[DD-r²SCANH with spin-orbit coupling] half-Heusler TaRhSn: Eg^dir − Eg (DD-r2SCANH) = 0.34 eV
[DD-r²SCANH with spin-orbit coupling] stannite Cu₂CdSiTe₄: Eg^dir − Eg (DD-r2SCANH) = 0.00 eV
[DD-r²SCANH with spin-orbit coupling] hexagonal AuScO₂ (P6₃/mmc, No. 194): Eg^dir − Eg (DD-r2SCANH) = 0.00 eV
[DD-r²SCANH with spin-orbit coupling] MgZn4Te5 (P3m1): Eg^dir − Eg (DD-r2SCANH) = 0.00 eV
[DD-r²SCANH with spin-orbit coupling] AgZn2GaSe4 (I-42m): Eg^dir − Eg (DD-r2SCANH) = 0.00 eV
[DD-r²SCANH with spin-orbit coupling] cubic perovskite BaZrO₃: Eg^dir − Eg (DD-r2SCANH) = 0.23 eV
[DD-r²SCANH with spin-orbit coupling] cubic ZnBe₃Te₄ (P4̄3m, No. 215): Eg^dir − Eg (DD-r2SCANH) = 0.00 eV
[DD-r²SCANH with spin-orbit coupling] hexagonal W₃MoSe₈ (P6̄m2, No. 187): Eg^dir − Eg (DD-r2SCANH) = 0.07 eV
[DD-r²SCANH with spin-orbit coupling] rhombohedral SrCeO₃ (R3̄, No. 148): Eg^dir − Eg (DD-r2SCANH) = 0.02 eV
[DD-r²SCANH with spin-orbit coupling] cubic RhSbTe (P2₁3, No. 198): Eg^dir − Eg (DD-r2SCANH) = 0.24 eV
[DD-r²SCANH with spin-orbit coupling] trigonal GaGeO₃ (P3̄1m, No. 162): Eg^dir − Eg (DD-r2SCANH) = 0.08 eV
[DD-r²SCANH with spin-orbit coupling] monoclinic Mg₂HgTe₃ (Cc, No. 9): Eg^dir − Eg (DD-r2SCANH) = 0.00 eV
[DD-r²SCANH with spin-orbit coupling] Hg3Al2Se6 (R3): Eg^dir − Eg (DD-r2SCANH) = 0.00 eV
[DD-r²SCANH with spin-orbit coupling] orthorhombic Mg₄Te₃S (Pmm2, No. 25): Eg^dir − Eg (DD-r2SCANH) = 0.00 eV
[DD-r²SCANH with spin-orbit coupling] rhombohedral ZnIn₂SnO₆ (R3, No. 146): Eg^dir − Eg (DD-r2SCANH) = 0.02 eV
[DD-r²SCANH with spin-orbit coupling] rhombohedral Mg₃In₂Se₆ (R3, No. 146): Eg^dir − Eg (DD-r2SCANH) = 0.00 eV
[DD-r²SCANH with spin-orbit coupling] rhombohedral Ga₃AlO₆ (R3̄, No. 148): Eg^dir − Eg (DD-r2SCANH) = 0.30 eV
[DD-r²SCANH with spin-orbit coupling] orthorhombic AgMoO₂(AsO₄) (Pnma, No. 62): Eg^dir − Eg (DD-r2SCANH) = 0.17 eV
[DD-r²SCANH with spin-orbit coupling] hexagonal BaNb₄O₁₁ (P6₃22, No. 182): Eg^dir − Eg (DD-r2SCANH) = 0.18 eV
[DD-r²SCANH with spin-orbit coupling] monoclinic YSiSe₃ (P2₁/c, No. 14): Eg^dir − Eg (DD-r2SCANH) = 0.15 eV
[DD-r²SCANH with spin-orbit coupling] BaCuSeF (P4/nmm): Eg^dir − Eg (DD-r2SCANH) = 0.00 eV
[DD-r²SCANH with spin-orbit coupling] orthorhombic HfSnO₄ (Cmmm, No. 65): Eg^dir − Eg (DD-r2SCANH) = 0.00 eV
[DD-r²SCANH with spin-orbit coupling] CdAlAsS (R3m): Eg^dir − Eg (DD-r2SCANH) = 0.00 eV
[DD-r²SCANH with spin-orbit coupling] ZnSiF6 (R-3): Eg^dir − Eg (DD-r2SCANH) = 0.22 eV
[DD-r²SCANH with spin-orbit coupling] rhombohedral Ba₂NF (R3̄m, No. 166): Eg^dir − Eg (DD-r2SCANH) = 0.00 eV
[DD-r²SCANH with spin-orbit coupling] orthorhombic CaZrO₃: Eg^dir − Eg (DD-r2SCANH) = 0.00 eV
[DD-r²SCANH with spin-orbit coupling] tetragonal Rb₄SCl₂ (I4₁/amd, No. 141): Eg^dir − Eg (DD-r2SCANH) = 0.00 eV
[DD-r²SCANH with spin-orbit coupling] α-MoO₃: Eg^dir − Eg (DD-r2SCANH) = 0.96 eV
[DD-r²SCANH with spin-orbit coupling] orthorhombic Cd₂ZnO₃ (Imm2, No. 44): Eg^dir − Eg (DD-r2SCANH) = 0.00 eV
[DD-r²SCANH with spin-orbit coupling] tetragonal CuCd₂InS₄ (I4̄2m, No. 121): Eg^dir − Eg (DD-r2SCANH) = 0.00 eV
[DD-r²SCANH with spin-orbit coupling] orthorhombic Ca₃Sn₂O₇ (Cmc2₁, No. 36): Eg^dir − Eg (DD-r2SCANH) = 0.03 eV
[DD-r²SCANH] orthorhombic Ho₃GaO₆ (Cmc2₁, No. 36) (remark: 4f levels left out): Eg^dir − Eg (DD-r2SCANH) = 0.13 eV